DFT results

[DFT-PBEsol] GeBiSbTe4, sheet, -0.5% biaxial strain in its plane: mean nearest-neighbour (NN) spacing = 2.966 Å, thickness excluding van der Waals radii = 11.09 Å, minimum distance from Ge to its nearest neighbors = 2.801 Å, longest Ge–X distance (X = first-shell neighbor) = 2.801 Å
[DFT-PBE] BiAs₃Se₂Te₄, 2D slab: mean nearest-neighbour (NN) spacing = 2.833 Å, thickness excluding van der Waals radii = 6.891 Å, a = 4.068 Å, lattice constant b = 7.081 Å, mean distance between the arsenic site and the 6 closest atoms = 2.871 Å
[DFT-PBEsol] Sn₂SSe (space group P3m1), at the lattice parameters of Pb₂SSe: mean nearest-neighbour (NN) spacing = 2.809 Å, mean distance between the tin site and the 6 closest atoms = 3.037 Å
[rev-vdW-DF2] WVS2Se2 (space group P3m1), +2.4% biaxial strain in the (0001) plane, other dimensions held: mean nearest-neighbour (NN) spacing = 2.448 Å, minimum distance from W to its nearest neighbors = 2.438 Å, longest W–X distance (X = first-shell neighbor) = 2.557 Å
[DFT-PBE] zinc-blende BP (space group F-43m), -3% uniaxial strain along [110], other dimensions held: mean nearest-neighbour (NN) spacing = 1.937 Å, minimum distance from B to its nearest neighbors = 1.937 Å, longest B–X distance (X = first-shell neighbor) = 1.961 Å
[DFT-PBEsol] Nb₃S₄Se₂, 2D slab: mean nearest-neighbour (NN) spacing = 2.479 Å, thickness excluding van der Waals radii = 3.309 Å, a = 3.343 Å, lattice constant b = 17.36 Å, mean distance between the niobium site and the 6 closest atoms = 2.503 Å
[DFT (LDA)] Pb2Si2CGe3 (space group Cmm2), on the lattice of Sn2Si2CGe3: mean nearest-neighbour (NN) spacing = 2.218 Å
[DFT-PBE] Si₂C₃ (space group I4̄m2), strained +1.8% in shear between [110] and [001]: mean nearest-neighbour (NN) spacing = 1.812 Å, minimum distance from C to its nearest neighbors = 1.705 Å, longest C–X distance (X = first-shell neighbor) = 1.877 Å